Computed values

Task: estimate the PBEsol result for Nb2IrB2 (Cmmm).
Answer: volume 11.8 Å³/atom